## HfTi2GeO8 (space group P2/m), neutral Ge-on-Ti antisite, 24-atom cell, from the pure elements
DFT-PBEsol results
remark: doubtful: it includes the strain energy of another functional's geometry
defect formation energy: 4.34 eV

## Rh, neutral Rh_i center, 27-atom cell, from the pure elements
MEAM (force field) results
defect formation energy: 12.78 eV

## orthorhombic SiSe2 (space group Ibam), neutral Si vacancy, 36-atom cell, Si-rich
PBE+D4 results
remark: doubtful: it includes the strain energy of another functional's geometry
defect formation energy: 3.51 eV

## trigonal ordered Sn0.375Si0.125Ge0.5 (space group P3m1, #156), neutral Sn_Si center, 32-atom cell, from the pure elements
SevenNet-l3i5 (machine-learned potential) results
defect formation energy: -0.12 eV

## trigonal ordered Hg0.5Zn0.5Te (space group P3m1, #156), neutral Hg_Te center (next to 3 Hg and 1 Zn), 36-atom cell, from the pure elements
PET-OMAD-S (machine-learned potential) results
defect formation energy: 1.43 eV

## trigonal In3P2As (space group P3m1, #156), neutral In_P center (site 2 of 2), 24-atom cell, from the pure elements
DFT-PBE results
remark: doubtful
defect formation energy: 2.06 eV

## rhombohedral Zr3TaC4 (space group R-3m, #166), neutral v_Zr center (site 2 of 2), 32-atom cell, from the pure elements
PET-MAD-S 1.6 (machine-learned potential) results
defect formation energy: 8.97 eV

## cubic TaV4Mo (space group F-43m, #216), neutral B_i center, 24-atom cell, from the pure elements
DFT-r2SCAN results
remark: doubtful: it includes the strain energy of another functional's geometry
defect formation energy: 1.03 eV